reaction Si2Cl6* → SiCl2SiCl3* + Cl* on Si-terminated CoSi2(111) precovered with 8.1 Cl per nm², 1.12 nm² surface supercell; rev-vdW-DF2 (remark: the saddle has no imaginary mode on a rigid slab; the surface itself rearranges; the layer rearranges into a higher form than its reference, and a lower one may exist; the saddle is mainly another motion than the bond's breaking); length of the breaking Si-Cl bond in the transition state 3.18 Å; net Bader charge on the adsorbate in the activated complex -0.65 e; zero-point energy correction to the forward activation energy -0.02 eV
reaction SiCl* → Cl* + Si* on Si-terminated tetragonal WSi2(112) precovered with 12.1 O per nm², 1.24 nm² surface supercell; rev-vdW-DF2 (remark: the barrier may be far too high, as the path may not begin at the reactant's lowest pose; the saddle has no imaginary mode on a rigid slab; the surface itself rearranges; the layer rearranges into a higher form than its reference, and a lower one may exist; may include a further rebuilding of the surface); length of the breaking Si-Cl bond in the transition state 2.21 Å; net Bader charge on the adsorbate in the activated complex -0.14 e; zero-point energy correction to the forward activation energy -0.01 eV
SiH2Cl2(ads) → SiH2Cl(ads) + Cl(ads) on Me-amd-precovered (3.2 nm⁻²) Co/Si-terminated CoSi(100), 1.56 nm² cell, Me-amd: N,N'-dimethylacetamidinate; rev-vdW-DF2 (remark: the layer has a lower arrangement that the search missed); length of the breaking Si-Cl bond in the transition state 2.52 Å; abs(ν_imag) at the TS, rigid slab 54 cm-1; net Bader charge on the adsorbate in the activated complex -0.73 e; zero-point energy correction to the forward activation energy -0.01 eV
the reaction SiCl3* → SiCl2* + Cl* on Si-terminated HfSi(210) (axes b < c < a); rev-vdW-DF2; length of the breaking Si-Cl bond in the transition state 2.87 Å; abs(ν_imag) at the TS, rigid slab 86 cm-1; net Bader charge on the adsorbate in the activated complex -0.94 e; zero-point energy correction to the forward activation energy -0.01 eV